WC gives CuHg₂InSe₄ [Cm] (remark: doubtful: it includes the strain energy of another functional's geometry) a heat of formation of -0.29 eV per atom. r2SCAN predicts that ZrTaAu8 [Cmmm] has a heat of formation of -0.16 eV per atom. PET-MAD-S 1.6 (machine-learned potential) predicts that ordered Sc₀.₅In₀.₂₅Ga₀.₂₅N [Amm2] has a heat of formation of -1.07 eV per atom. LAK gives Mg5Cu [P-62m] a heat of formation of 0.01 eV per atom. PBEsol gives NbPt₆Ga [P4/mmm] a heat of formation of -0.59 eV per atom. HSE06 gives Hf3Rh2Pt [P4/mmm] (remark: doubtful: it includes the strain energy of another functional's geometry) a heat of formation of -1.00 eV per atom. HSE06+D3(BJ) gives ordered Al₀.₅Ga₀.₅Te [Cm] a heat of formation of -0.41 eV per atom. r2SCAN+rVV10 predicts that Pb₆S₃Se₂Te [P3m1] has a heat of formation of -0.50 eV per atom. PBEsol gives TaNb₃P₃N [Cm] a heat of formation of -0.99 eV per atom. HSE06 gives Sr2CuGa3 [Pmm2] (remark: doubtful: it includes the strain energy of another functional's geometry) a heat of formation of -0.38 eV per atom. WC predicts that Pt7Cu [Fm-3m] has a heat of formation of -0.07 eV per atom. HSE06 gives Zr₈FeNiCo₂ [P422] a heat of formation of -0.01 eV per atom. MACE-MPA-0 (machine-learned potential) gives ZrNb₃ [Fm3̄m] a heat of formation of 0.07 eV per atom. HSE06 gives Sc₂RuPt [P4/mmm] a heat of formation of -1.18 eV per atom. SCAN+rVV10 predicts that Zr₆Ti₄AgAu [I4/mmm] has a heat of formation of -0.13 eV per atom. r2SCAN predicts that Y₃Cd₂Ag [P4/mmm] has a heat of formation of -0.39 eV per atom. r2SCAN gives ZrPtO₄ [I4₁md] a heat of formation of -2.10 eV per atom. r2SCAN predicts that AgTl2TaO4 [Cm] has a heat of formation of -1.63 eV per atom. r2SCAN+rVV10 gives YMn₂Ga₂C [P4/mmm] (remark: doubtful: it includes the strain energy of another functional's geometry) a heat of formation of -0.46 eV per atom. r2SCAN predicts that ordered TiS₁.₅Te₀.₅ [P3m1] (remark: doubtful: it includes the strain energy of another functional's geometry) has a heat of formation of -1.34 eV per atom. Measurements on TiSi (Pnma) find a formation enthalpy of -39.2 kcal/mol (298 K). RPA@r2SCAN predicts that TiSi [Cmcm] has a heat of formation of -0.69 eV per atom. In experiments on Al2TiO5 (Cmcm), the formation enthalpy is -2607 kJ/mol (298 K). LDA predicts that β-Al₂TiO₅ [Cmcm] (remark: doubtful: it includes the strain energy of another functional's geometry) has a heat of formation of -3.36 eV per atom. SevenNet-l3i5 (machine-learned potential) gives CuNiGaAl [P4mm] (remark: doubtful: it relaxed to a cell whose proportions differ from the given one's by over 8%) a heat of formation of -0.35 eV per atom. LDA predicts that Ag₃GaP₂O₈ [C2/m] (remark: doubtful: it includes the strain energy of another functional's geometry) has a heat of formation of -1.76 eV per atom. r2SCAN predicts that ordered Mg₀.₅Cd₀.₅SiS₃ [R3] has a heat of formation of -0.80 eV per atom. vdW-DF3-opt2 gives BiSbTe₂Br₂ [Pm] a heat of formation of -0.55 eV per atom. PET-OMat-S (machine-learned potential) gives LuZrTi₄Co₆ [I4/mmm] a heat of formation of -0.35 eV per atom. PBEsol gives RbBe₂BO₃F₂ [R32] a heat of formation of -2.89 eV per atom. HSE06 predicts that Al₃Ga₂P₃Se₃ [Pmm2] has a heat of formation of -0.75 eV per atom. r2SCAN+D3(BJ)-ATM predicts that RaHfO₃ [Pm3̄m] has a heat of formation of -3.61 eV per atom. Measurements on Na2O (Fm-3m) find a formation enthalpy of -414.22 kJ/mol (298.15 K). N12 gives Na₂O [P4₂/mnm] a heat of formation of -1.07 eV per atom. r2SCAN predicts that CaPbTi₂O₆ [Amm2] has a heat of formation of -3.02 eV per atom.